DFT results

formula & method & shortest distance across [Å] \\
\hline
cubic Si (110)/trigonal BeF2 (10-11) stack & r²SCAN+rVV10 & 1.75 \\